We ran r2SCAN on LuGe₂ (space group Cmmm, #65) and found that its longest Ge–neighbour distance in the first coordination sphere is 2.965 angstrom. When KLaSn₂O₆ (space group P4/mmm, #123) (uniaxial [001] strain of -1.5%) is calculated with HSE06@PBE, the computed minimum direct energy gap is 3.852 eV. We ran SevenNet-0+D3(BJ) (machine-learned potential) on PrBiSe₂Cl₂ (space group P4mm, #99) and found that its ΔEf is -1.48 eV atom⁻¹. When an ultrathin sheet of Ge₂SeTe (both in-plane lattice constants changed by +1%) is calculated with rev-vdW-DF2, the valence band maximum below the vacuum level is 4.59 eV. When InSb (uniaxial [001] strain of +2%) is calculated with PBE, the strain energy per atom is 1.382 meV atom⁻¹ and the σ (uniaxial, tension positive) is 0.742 GPa. We ran HSEsol on an ultrathin sheet of MgFeClBr₃ (uniaxial strain of +4% in the sheet plane, transverse to the shortest primitive vector, no Poisson relaxation) and found that its magnetic moment is 0.67 μB/atom. We ran PBE on Ga₂SeS (space group Pmn2₁, #31) and found that its me* is 0.36 mₑ. We ran PBE on double perovskite Sr₂CoReO₆ (remark: not the ground state) and found that its ΔEf is -2.06 eV atom⁻¹. When NbRu2Al (space group P4/mmm) (+2.25% shear strain between [110] and [001]) is calculated with PET-OMAD-S (machine-learned potential) (remark: without LO-TO splitting), the top zone-centre optical mode is 378 cm-1. We ran PET-OMat-S (machine-learned potential) on Ba₂ZrTe₄ (space group I4/mmm, #139) and found that its cell volume per atom is 39.5 A^3/atom. We ran MACE-MPA-0 (machine-learned potential) on Sr₃Zr₂SnO₉ (space group P4/mmm, #123) (remark: without LO-TO splitting) and found that its top zone-centre optical mode is 768 cm-1. We ran PBE on Al2GaP2As (space group Cm) and found that its ⟨d⟩ from the Al site to its 4 NNs is 2.415 angstrom.